- PdNiGe2 (Pmc21), -3% biaxial strain in the (001) plane: GGA-PBEsol density of states within about 0.2 eV of the Fermi energy 0.281 states/eV per atom, strain-induced change in total energy 13.08 meV per atom, average in-plane normal stress (+ tensile, − compressive) -4.673 GPa
- WC-type MoP, -2.4% uniaxial strain parallel to [0001]: RPBE+SOC density of states within about 0.2 eV of the Fermi energy 0.413 states/eV per atom, mean Fermi velocity ⟨v$_F$⟩ 5.909 10⁵ m/s
- MoSb (P63/mmc): revTPSS density of states within about 0.2 eV of the Fermi energy 0.633 states/eV per atom
- tetragonal Pb$_2$BiTaO$_6$ (P4/mmm), in the Ba$_2$BiTaO$_6$ lattice: DFT-LDA density of states within about 0.2 eV of the Fermi energy 0.188 states/eV per atom
- orthorhombic ScNbSi$_2$ (Pmc2$_1$), under biaxial strain of -0.5% in the (001) plane: PW91 density of states within about 0.2 eV of the Fermi energy 0.266 states/eV per atom
- orthorhombic CrMoN$_2$ (Pmm2): GGA-PBE density of states within about 0.2 eV of the Fermi energy 0.655 states/eV per atom, mean Fermi velocity ⟨v$_F$⟩ 3.358 10⁵ m/s
- InBP2 (P3m1): DFT-LDA density of states within about 0.2 eV of the Fermi energy 0.141 states/eV per atom
- Pb2Pd (I4/mmm): PBE+D3(BJ) density of states within about 0.2 eV of the Fermi energy 0.597 states/eV per atom, mean Fermi velocity ⟨v$_F$⟩ 7.947 10⁵ m/s, G$_H$ 13.58 GPa, VRH-averaged elastic modulus E 37.96 GPa, C$_{11}$ 89.72 GPa, C$_{12}$ 51.69 GPa
- rhombohedral GeSiCSn (R3m): r²SCAN density of states within about 0.2 eV of the Fermi energy 0.355 states/eV per atom, mean Fermi velocity ⟨v$_F$⟩ 8.334 10⁵ m/s
- tetragonal TbRhSi$_3$ (I4mm), under biaxial strain of +0.75% in the (001) plane: GGA-PBE density of states within about 0.2 eV of the Fermi energy 1.072 states/eV per atom, spin polarization P close to the Fermi level -72.13 %, maximum spin magnetic moment on a single atom 5.678 μ_B, strain-induced change in total energy 1.001 meV per atom, average in-plane normal stress (+ tensile, − compressive) 1.342 GPa
- trigonal ZrMo$_3$N$_4$ (P-3m1), [1-100], [0001] shear strain component = +1.12%: r²SCAN density of states within about 0.2 eV of the Fermi energy 0.372 states/eV per atom, strain-induced change in total energy 1.036 meV per atom, σ$_{shear}$ 2.814 GPa
- cubic BaPbO$_3$ (Pm-3m), in the BaMoO$_3$ lattice: PBE+U (remark: doubtful) density of states within about 0.2 eV of the Fermi energy 0.038 states/eV per atom
- Br2NbP2W (P-6m2), -1.6% (0001) biaxial strain: rev-vdW-DF2 density of states within about 0.2 eV of the Fermi energy 0.714 states/eV per atom, strain-induced change in total energy 5.414 meV per atom, average in-plane normal stress (+ tensile, − compressive) -2.714 GPa
- monoclinic Ta$_5$NbN$_3$ (Cm): GGA-PBE density of states within about 0.2 eV of the Fermi energy 0.366 states/eV per atom
- rhombohedral NbZrCN (R3m): TPSS density of states within about 0.2 eV of the Fermi energy 0.335 states/eV per atom, mean Fermi velocity ⟨v$_F$⟩ 6.622 10⁵ m/s
- TaAl (P-6m2): rSCAN density of states within about 0.2 eV of the Fermi energy 0.432 states/eV per atom, mean Fermi velocity ⟨v$_F$⟩ 6.328 10⁵ m/s
- L21 ZnCo$_2$Ge: PW91 density of states within about 0.2 eV of the Fermi energy 0.642 states/eV per atom, mean Fermi velocity ⟨v$_F$⟩ 2.869 10⁵ m/s, spin polarization P close to the Fermi level 41.00 %, maximum spin magnetic moment on a single atom 0.222 μ_B
- orthorhombic Pd$_2$Au (Cmcm), P = 8 GPa: optB88-vdW density of states within about 0.2 eV of the Fermi energy 1.199 states/eV per atom
- TiReSi (P-62m), +3% uniaxial strain along [0001], other dimensions held: DFT-LDA density of states within about 0.2 eV of the Fermi energy 0.274 states/eV per atom
- tetragonal CoNiGeSi (P4mm), in the PtNiGeSi lattice: DFT-LDA density of states within about 0.2 eV of the Fermi energy 0.588 states/eV per atom, mean Fermi velocity ⟨v$_F$⟩ 3.050 10⁵ m/s, maximum spin magnetic moment on a single atom 0.029 μ_B
- orthorhombic Al$_2$B$_2$N$_3$As (Amm2): r²SCAN density of states within about 0.2 eV of the Fermi energy 0.115 states/eV per atom
- GeCSn6 (Cm): r²SCAN density of states within about 0.2 eV of the Fermi energy 0.179 states/eV per atom
- orthorhombic ordered W$_{0.5}$Mo$_{0.5}$Pt (Pmm2): r2SCAN+SOC density of states within about 0.2 eV of the Fermi energy 0.626 states/eV per atom, mean Fermi velocity ⟨v$_F$⟩ 3.917 10⁵ m/s
- Rh3Cu (Pmmm): GGA-PBE density of states within about 0.2 eV of the Fermi energy 1.372 states/eV per atom, mean Fermi velocity ⟨v$_F$⟩ 2.689 10⁵ m/s
- MoCu2Al (F-43m): RPBE density of states within about 0.2 eV of the Fermi energy 0.752 states/eV per atom, mean Fermi velocity ⟨v$_F$⟩ 2.975 10⁵ m/s, spin polarization P close to the Fermi level 10.46 %, maximum spin magnetic moment on a single atom 1.327 μ_B
- NbWS4 (Cm), -4.5% uniaxial strain along [010]: r²SCAN density of states within about 0.2 eV of the Fermi energy 0.457 states/eV per atom
- trigonal Sn$_4$C$_3$Ge (P3m1): rev-vdW-DF2 density of states within about 0.2 eV of the Fermi energy 0.221 states/eV per atom
- orthorhombic TaCrCN (Pmm2), P = 4 GPa: revPBE (remark: doubtful) density of states within about 0.2 eV of the Fermi energy 0.183 states/eV per atom, mean Fermi velocity ⟨v$_F$⟩ 2.809 10⁵ m/s
- AlB2-type YB$_2$ (P6/mmm), under biaxial strain of +0.8% in the (0001) plane: WC density of states within about 0.2 eV of the Fermi energy 0.325 states/eV per atom, mean Fermi velocity ⟨v$_F$⟩ 6.016 10⁵ m/s
- orthorhombic TiW (Cmmm), under biaxial strain of -1% in the (001) plane: WC density of states within about 0.2 eV of the Fermi energy 1.376 states/eV per atom, mean Fermi velocity ⟨v$_F$⟩ 4.127 10⁵ m/s
- orthorhombic MoPt$_2$ (Immm), [001], [010] shear strain component = +4.5%: GGA-PBE density of states within about 0.2 eV of the Fermi energy 0.598 states/eV per atom, mean Fermi velocity ⟨v$_F$⟩ 5.422 10⁵ m/s
- hexagonal CuAl (P-6m2), -2.25% uniaxial strain parallel to [0001]: GGA-PBEsol density of states within about 0.2 eV of the Fermi energy 0.255 states/eV per atom, mean Fermi velocity ⟨v$_F$⟩ 8.367 10⁵ m/s